Computed values

[r2SCAN ΔSCF on r2SCAN+rVV10 geometries] Ge(100)-(2×1), with one OH and one H on each dimer, and every OH on the same side of the row, In atom (in C2H6In; bonded to 2 C, and to 2 O of the surface) of the adsorbed product of the step O-H* + InMe3 → O-InMe2* + CH4, coverage 0.78 per nm² (remark: not checked against measurements; the product may have lower forms): In 3d5/2 CLS w.r.t. In bound to 3 C in gaseous Me3In = -1.30 eV, initial-state part of the In 3d5/2 binding-energy shift relative to In bonded to 3 C in gaseous InMe3 = 0.15 eV, final-state term of the In 3d5/2 CLS (total minus initial-state part) relative to In bonded to 3 C in gaseous InMe3 = -1.45 eV
[transition-state theory with Eckart tunneling on ωB97M-V//ωB97X-D3(BJ)] gas-phase silylation reaction Ta(N(CH₃)₂)5 + Si₂H₆ → Ta(N(CH₃)₂)4(SiH₃) + SiH₃N(CH₃)₂ (remark: not checked against measurements): log10 of the reaction efficiency k/k_coll at 100 °C in the high-pressure limit = -21.7, log10 of the reaction efficiency k/k_coll at 200 °C in the high-pressure limit = -18.8, log10 of the reaction efficiency k/k_coll at 300 °C in the high-pressure limit = -16.9, log10 of the reaction efficiency k/k_coll at 400 °C in the high-pressure limit = -15.5